Computed values

When Cd5S3Se2 (Immm) is calculated with PET-MAD-S 1.6 (machine-learned potential), the energy of formation is -0.71 eV/atom. We ran r²SCAN on MnCo3 intermetallic (I4/mmm, #139) (remark: doubtful: it includes the strain energy of another functional's geometry) and found that its energy of formation is 0.11 eV/atom. When PdCoSb4 (P21/c) is calculated with r2SCAN+rVV10, the energy of formation is -0.18 eV/atom. We ran r²SCAN on Ba8Ir4AlGa3 (R3m) and found that its energy of formation is -0.46 eV/atom. When Lu4 O7 S1 (Cm, #8) is calculated with r²SCAN, the energy of formation is -2.84 eV/atom. We ran PBEsol on Sc6Pd4CuAg intermetallic (I4/mmm, #139) and found that its energy of formation is -0.68 eV/atom. We ran BEEF-vdW on IrNiCu4 intermetallic (P4/mmm, #123) (remark: doubtful: it includes the strain energy of another functional's geometry) and found that its energy of formation is 0.11 eV/atom. When the yttrium scandium indium nitride YScInN3 (P4/nmm, #129) is calculated with HSE06 (remark: doubtful: it includes the strain energy of another functional's geometry), the energy of formation is -1.17 eV/atom. We ran PBEsol+D3 on In5Ga2As7 (R3m) (remark: doubtful: it includes the strain energy of another functional's geometry) and found that its energy of formation is -0.23 eV/atom. We ran PET-MAD-S 1.6 (machine-learned potential) on the strontium cadmium antimonide Sr2CdSb2 (Cmc21, #36) and found that its energy of formation is -1.04 eV/atom. When Ta3Pd intermetallic (Cmmm, #65) is calculated with LDA (remark: doubtful: it includes the strain energy of another functional's geometry), the energy of formation is -0.15 eV/atom. When Y3Co2 intermetallic (P-3m1, #164) is calculated with PBEsol, the energy of formation is -0.08 eV/atom. We ran r²SCAN on RuPt5 intermetallic (P4/mmm, #123) and found that its energy of formation is -0.01 eV/atom. When Y2Al3S6 (C2) is calculated with PBEsol, the energy of formation is -1.28 eV/atom. When Ba3CaAu2O4Cl2 (Pm) is calculated with r²SCAN, the energy of formation is -2.29 eV/atom. We ran r²SCAN on the beryllium cadmium telluride BeCd4Te5 (Imm2, #44) and found that its energy of formation is -0.52 eV/atom.